Crystal & Space group & Method & Result & experiment \\
\hline
CsYZnTe$_3$ & Cmcm & r²SCAN & D$_{calc}$ 5.02 g/cc; E$_{hull}$ (compound itself excluded from the hull) -23 meV per atom; cohesive energy of the solid 3.50 eV per atom & density = 5.229 g/cm³ (orthorhombic, 153 K, X-ray density) \\
cubic CsVF$_3$ & - & r²SCAN & D$_{calc}$ 5.13 g/cc; cohesive energy of the solid 4.66 eV per atom & - \\